DFT results

compound	symmetry	case	theory	result
FeCdI4	I-4	-	r2SCAN+rVV10	mass density 4.83 g/cm³; formation energy with respect to competing phases 50 meV atom⁻¹; cohesion energy 2.49 eV/atom
Zn3CdLa	Cmcm	-	DFT-r2SCAN	mass density 7.12 g/cm³; formation energy with respect to competing phases 13 meV atom⁻¹; cohesion energy 2.23 eV/atom; N(EF) 0.46 per eV per atom
OsCrCd2O6	R3	-	DFT-r2SCAN	mass density 7.77 g/cm³; formation energy with respect to competing phases 45 meV atom⁻¹; cohesion energy 4.59 eV/atom
Fe2Mn2GeP	P-6	-	DFT-r2SCAN	E_form -0.36 eV/atom
PaTaN3	Pnma	-	DFT-r2SCAN	mass density 12.06 g/cm³; formation energy with respect to competing phases 18 meV atom⁻¹; cohesion energy 7.36 eV/atom; N(EF) 0.49 per eV per atom
CoCuCs2S2Cl	I-4m2	-	DFT-r2SCAN	calculated Eg 0.86 eV
NiFeP	P-62m	-	DFT-r2SCAN	shear modulus 90 GPa; Young's modulus of elasticity 236 GPa
LaTlF4	I41/amd	-	r2SCAN+rVV10	volume 17.9 A^3/atom
K3SeS2	P-62m	-	r2SCAN+rVV10	static dielectric constant κ 5.4
Cu3CsP2	P63/mmc	-	DFT-r2SCAN	volume 25.9 A^3/atom
CuAl2-type dimolybdenum boride(101)	-	-	DFT-r2SCAN	surface energy σ 3.20 J/m^2
AgKSe	I4/mmm	-	DFT-PBE	calculated Eg 1.54 eV
T2-Al2MgC2	P-3m1	-	diffusion Monte Carlo on cohesion (with LDA's fixed nodes)	atomisation energy per atom calculated with diffusion QMC 4.92 eV/atom
SnMn2Se4	C2/m	-	DFT-HSE06	calculated direct gap Eg^dir 0.76 eV
magnesium hydroxide bromide (Mg(OH)Br)	P63mc	-	DFT-PBE	volume 14.8 A^3/atom
LuSe2	P4/nmm	-	DFT-r2SCAN	mass density 8.38 g/cm³; formation energy with respect to competing phases 111 meV atom⁻¹; cohesion energy 4.76 eV/atom; N(EF) 0.13 per eV per atom
Ti2ScNaO6	Pmc21	compare: mixture	BEEF-vdW	formation energy calculated with the BEEF-vdW functional -3.012 eV/atom; BEEF-vdW ensemble standard deviation of the formation energy 0.288 eV/atom; spread in the energy relative to the mixture of competing phases 22 meV atom⁻¹; proportion of ensemble members predicting it to be more stable than the competing-phase mixture 18 %
GaCa2Li	Fm-3m	element: Li	DFT-PBE	average lithium binding energy Eb 0.44 eV/atom; V_avg for 100% Li extraction 0.44 V; volume expansion on Li insertion, relative to the empty host 5.4 %; energy above competing phases after complete Li removal 130 meV atom⁻¹
RhLuGe2	Immm	-	DFT-r2SCAN	E_form -0.81 eV/atom
Ba3SrO4	Pm-3m	-	DFT-r2SCAN	calculated direct gap Eg^dir 2.51 eV
NiAg2Cl6	C2/m	-	DFT-r2SCAN	highest magnetic moment on any atom 1.38 μ_B; magnetization 0.02 T; magnetic energy difference ΔE = E_other − EFM (lowest-energy other order) 15 meV per magnetic atom
tellurium(IV) oxide (TeO2)	Fm-3m	-	r2SCAN+D4	magnetization M 0.00 μB per atom
TiIrSn	F-43m	-	DFT-PBE	mass density 9.97 g/cm³; formation energy with respect to competing phases 11 meV atom⁻¹; cohesion energy 5.82 eV/atom; N(EF) 1.83 per eV per atom
Mn3ClF	P3m1	-	DFT-r2SCAN	mass density 4.23 g/cm³; formation energy with respect to competing phases 280 meV atom⁻¹; cohesion energy 3.45 eV/atom; N(EF) 0.28 per eV per atom